Simulation summary

crystal	system	functional	remark	result
parallel bilayer of GaSe-type AlTe sliding from AbbA BccB to AbbA CaaC stacking	sites lettered from the bottom, anions in capitals	r²SCAN+rVV10	-	unit-cell parameter frozen at the single-layer value 4.077 Å
bilayer of GaSe-type Ga2SSe (S-Ga-Ga-Se from the bottom) on GaSe-type Ga2SSe (Se-Ga-Ga-S from the bottom) sliding from AbbA BaaB to AbbA CbbC stacking	sites lettered from the bottom, anions in capitals	rev-vdW-DF2	not checked against measurements	unit-cell parameter frozen at the single-layer value 3.693 Å
bilayer of ZrSSe (S-Zr-Se from the bottom) on ZrSSe (Se-Zr-S from the bottom) sliding from AcB CaB to AcB AbC stacking	sites lettered from the bottom, anions in capitals	optB86b-vdW	not checked against measurements	unit-cell parameter frozen at the single-layer value 3.708 Å; change in the vacuum-to-vacuum electric potential difference, top minus bottom 38.9 mV; out-of-plane 2D switchable polarisation (magnitude of ΔPz/2) 0.172 pC/m; monolayer 2D elastic constant C11 72.4 N/m; monolayer 2D elastic constant C12 14.6 N/m
single-layer α-In2Se3-structured GaInSe3 with atomic planes Se/Ga/Se/In/Se from the bottom up	relaxed from a polar start, fourfold metal below and sixfold above	DFT-PBEsol	not checked against measurements	lattice constant a 3.914 Å; thickness d (outermost atomic plane to outermost atomic plane) 6.48 Å; vertical position of the middle anion relative to the mean of the two metal heights (positive up) 0.317 Å; out-of-plane polarization P_2D (positive upward) -11.19 pC/m; electrostatic potential jump across the slab, top minus bottom vacuum -1.263 V
a bilayer of H-MoSTe (S-Mo-Te from the bottom) sliding from AbA BcB to AbA CaC stacking	sites lettered from the bottom, anions in capitals	rev-vdW-DF2	not checked against measurements	unit-cell parameter frozen at the single-layer value 3.342 Å
6-layer stack of WS2 in AbA BcB AbA BcB CaC AbA stacking	sites lettered from the bottom, anions in capitals	optB86b-vdW	not checked against measurements	unit-cell parameter frozen at the single-layer value 3.168 Å; electrostatic potential jump from the vacuum below to the vacuum above -172.6 mV; out-of-plane polarization P_2D (positive upward) -1.528 pC/m
ZrSSe-on-SnS2 bilayer, with the ZrSSe layer ordered Se-Zr-S upward, going from AbC AbC to AbC BcA stacking by sliding	sites lettered from the bottom, anions in capitals, strained to a common lattice	optB86b-vdW	not checked against measurements	lattice constant a 3.688 Å; change in the vacuum-to-vacuum electric potential difference, top minus bottom 43.1 mV; out-of-plane 2D switchable polarisation (magnitude of ΔPz/2) 0.191 pC/m
bilayer of GaSe-type GaInSe2 (Se-In-Ga-Se from the bottom) on SnSe2 sliding from AbC AbbA to AbC BccB stacking	sites lettered from the bottom, anions in capitals, strained to a common lattice	DFT (LDA)	not checked against measurements	lattice constant a 3.797 Å; change in the vacuum-to-vacuum electric potential difference, top minus bottom -8.5 mV; out-of-plane 2D switchable polarisation (magnitude of ΔPz/2) 0.038 pC/m; sliding barrier per unit cell out of AbC AbbA stacking 24.10 meV per unit cell; sliding barrier normalized by interface area, starting from AbC AbbA stacking 1.930 meV/Å^2; energy barrier to sliding out of AbC BccB stacking 15.64 meV per unit cell
a 4-layer stack of GaS in AbbA CaaC AccA CbbC stacking	sites lettered from the bottom, anions in capitals	rev-vdW-DF2	not checked against measurements	unit-cell parameter frozen at the single-layer value 3.600 Å; electrostatic potential jump from the vacuum below to the vacuum above 0.0 mV; out-of-plane polarization P_2D (positive upward) 0.000 pC/m
a bilayer of GaSe-type In2SeTe (Se-In-In-Te from the bottom) on GaSe-type In2SeTe (Te-In-In-Se from the bottom) sliding from AbbA BccB to AbbA CaaC stacking	sites lettered from the bottom, anions in capitals	rev-vdW-DF2	not checked against measurements	unit-cell parameter frozen at the single-layer value 4.183 Å; change in the vacuum-to-vacuum electric potential difference, top minus bottom -40.7 mV; out-of-plane 2D switchable polarisation (magnitude of ΔPz/2) 0.180 pC/m; monolayer 2D elastic constant C11 46.5 N/m; monolayer 2D elastic constant C12 11.9 N/m
6-layer stack of BN in Ab Bc Ca Bc Ab Bc stacking	sites lettered from the bottom, anions in capitals	optB86b-vdW	not checked against measurements	unit-cell parameter frozen at the single-layer value 2.510 Å; electrostatic potential jump from the vacuum below to the vacuum above 138.8 mV; out-of-plane polarization P_2D (positive upward) 1.229 pC/m
PtSSe-on-ZrS2 bilayer, with the PtSSe layer ordered Se-Pt-S upward, going from AbC AbC to AbC BcA stacking by sliding	sites lettered from the bottom, anions in capitals, strained to a common lattice	DFT (LDA)	not checked against measurements	lattice constant a 3.601 Å; change in the vacuum-to-vacuum electric potential difference, top minus bottom 57.6 mV; out-of-plane 2D switchable polarisation (magnitude of ΔPz/2) 0.255 pC/m; sliding barrier out of AbC AbC stacking 42.72 meV per unit cell; areal energy barrier to sliding, leaving the AbC AbC stacking configuration 3.803 meV/Å^2; sliding energy barrier from AbC BcA stacking 4.36 meV per unit cell
sliding vdW homobilayer of GaSe (0° twist, initial stacking AbbA BccB, final stacking AbbA CaaC)	at -2% biaxial strain, sites lettered from the bottom, anions in capitals	rev-vdW-DF2	not checked against measurements	in-plane lattice parameter a constrained to the monolayer value with the stated strain applied 3.707 Å; change in the vacuum-to-vacuum electric potential difference, top minus bottom 49.6 mV; out-of-plane 2D switchable polarisation (magnitude of ΔPz/2) 0.220 pC/m; monolayer 2D elastic constant C11 83.8 N/m; monolayer 2D elastic constant C12 21.6 N/m
monolayer of Ga2SeTe2 adopting the α-In2Se3 structure, layer sequence Te–Ga–Te–Ga–Se from top to bottom	relaxed from a polar start, fourfold metal below and sixfold above	DFT (LDA)	not checked against measurements; another form is lower than the polar one	lattice constant a 3.899 Å
antiparallel bilayer of CdI2-type ZnCl2 on PtS2 sliding from AbC AcB to AbC BaC stacking	sites lettered from the bottom, anions in capitals, strained to a common lattice	rev-vdW-DF2	not checked against measurements	lattice constant a 3.548 Å; change in the vacuum-to-vacuum electric potential difference, top minus bottom -77.7 mV; out-of-plane 2D switchable polarisation (magnitude of ΔPz/2) 0.344 pC/m; interlayer shear strength τs out of AbC AcB stacking 292 MPa
a bilayer of SnSSe (Se-Sn-S from the bottom) on SnSSe (S-Sn-Se from the bottom) sliding from AbC AbC to AbC BcA stacking	sites lettered from the bottom, anions in capitals	rev-vdW-DF2	not checked against measurements	unit-cell parameter frozen at the single-layer value 3.758 Å
antiparallel bilayer of H-WTe2 on GaS sliding from AbbA BaB to AbbA CbC stacking	sites lettered from the bottom, anions in capitals, strained to a common lattice	rev-vdW-DF2	not checked against measurements	lattice constant a 3.565 Å; change in the vacuum-to-vacuum electric potential difference, top minus bottom -3.7 mV; out-of-plane 2D switchable polarisation (magnitude of ΔPz/2) 0.016 pC/m
monolayer CuInP2Se6 in the CuInP2S6 structure	at -1% biaxial strain, relaxed from a polar start, dipole pointing up	DFT (r2SCAN)	not checked against measurements	lattice constant a 6.383 Å; thickness d (outermost atomic plane to outermost atomic plane) 3.53 Å; out-of-plane polarization P_2D (positive upward) 3.43 pC/m; electrostatic potential jump across the slab, top minus bottom vacuum 0.387 V; mean in-plane 2D stress, positive if tensile -0.90 N/m
bilayer of BiTeI (Te-Bi-I from the bottom) sliding from AbC AbC to AbC BcA stacking	sites lettered from the bottom, anions in capitals	r²SCAN+rVV10	-	unit-cell parameter frozen at the single-layer value 4.352 Å
parallel bilayer of CdI2-type CaCl2 sliding from AbC AbC to AbC BcA stacking	sites lettered from the bottom, anions in capitals	DFT (LDA)	not checked against measurements	unit-cell parameter frozen at the single-layer value 3.986 Å; sliding energy barrier from AbC BcA stacking 24.55 meV per unit cell; sliding barrier per area (out of AbC BcA stacking) 1.784 meV/Å²; sliding barrier out of AbC AbC stacking 9.59 meV per unit cell; peak interlayer shear stress (out of AbC BcA stacking) 362 MPa